compound  symmetry  method  result
Sr3MgGeP4  P212121  DFT (r2SCAN)  theoretical density 3.52 g/cm3; E_compound − E_competing phases 69 meV atom⁻¹; cohesive energy E_c 3.73 eV per atom
Ti2FeRh2Sn2  P-4m2  DFT (r2SCAN)  theoretical density 8.35 g/cm3; E_compound − E_competing phases 16 meV atom⁻¹; cohesive energy E_c 5.08 eV per atom; DOS at the Fermi level 0.53 per eV per atom
GeTa2Te6  C2/m  r2SCAN+rVV10  theoretical density 7.41 g/cm3; E_compound − E_competing phases 132 meV atom⁻¹; cohesive energy E_c 4.18 eV per atom; DOS at the Fermi level 0.46 per eV per atom
KMn4IrAs2  P4/mmm  DFT (r2SCAN)  theoretical density 5.75 g/cm3; E_compound − E_competing phases 121 meV atom⁻¹; cohesive energy E_c 3.76 eV per atom; DOS at the Fermi level 0.22 per eV per atom
Sc2ZrCu  Cmcm  DFT (r2SCAN)  theoretical density 4.90 g/cm3; E_compound − E_competing phases 59 meV atom⁻¹; cohesive energy E_c 4.51 eV per atom; DOS at the Fermi level 0.91 per eV per atom
Sn2IrO6  Pbcn  r2SCAN+rVV10  theoretical density 8.47 g/cm3; E_compound − E_competing phases 103 meV atom⁻¹; cohesive energy E_c 5.04 eV per atom
MgBeS2  Pmn2_1  r2SCAN+rVV10  theoretical density 2.49 g/cm3; E_compound − E_competing phases 38 meV atom⁻¹; cohesive energy E_c 4.39 eV per atom
Rb4K2CdP2Te  R-3m  DFT (r2SCAN)  theoretical density 2.82 g/cm3; E_compound − E_competing phases 6 meV atom⁻¹; cohesive energy E_c 2.16 eV per atom